Calculated properties

| Crystal | Symmetry | System | Theory | Remark | Result |
|---|---|---|---|---|---|
| MgBeHg8S4Se6 | C2 | - | SevenNet-0 (machine-learned potential) | - | shear modulus (VRH average) 12.28 GPa; VRH Young's modulus 33.73 GPa; highest Gamma-point phonon wavenumber of the calculated cell 455.4 cm⁻¹; ΔE_mix vs. Imm2 MgHg4S2Se3 and Imm2 BeHg4S2Se3 -4.840 meV atom⁻¹; isotropic Poisson ratio (VRH) 0.373; polycrystalline P-wave velocity 2.986 km/s |
| K2NaCrH6 | Fm-3m | neutral Cr interstitial, 30-atom cell | r2SCAN | doubtful: the moment doesn't fit the electron count, so bands are partly filled on this k-mesh | total magnetic moment per cell 14.37 Bohr magnetons; maximum spin magnetic moment on a single atom 4.056 Bohr magnetons |